Computed values

Q: What does r2SCAN meta-GGA give for V2InN [P6_3/mmc] (non-spin-polarized)?
A: The volume is 13 Å³ per atom.

Task: estimate the r2SCAN+U result for VO2F [Pmn2_1].
Answer: volume 12 Å³ per atom

Task: estimate the r2SCAN+rVV10 result for MgV2Te2Se [Ama2].
Answer: volume 22 Å³ per atom

Q: What does r2SCAN meta-GGA give for TaOCl2 [C2/m]?
A: The volume is 21 Å³ per atom.

Task: estimate the r2SCAN+rVV10 result for Ba2YBSe5 [P-1].
Answer: volume 28 Å³ per atom

Q: What does r2SCAN meta-GGA give for EuSO4 [I-42m]?
A: The volume is 14 Å³ per atom.

Q: What does r2SCAN+U give for Ba4Fe3O7 [Immm]?
A: The volume is 17 Å³ per atom.

Task: estimate the GGA-PBE result for PON [R32].
Answer: volume 15 Å³ per atom